| Compound | Symmetry | Theory | Volume [A^3/atom] |
|---|---|---|---|
| WInO4 | I41/a | CHGNet 0.3.0 (machine-learned potential) | 12.8 |
| AlIn3Ge4O14 | R-3m | DFT-r2SCAN | 10.2 |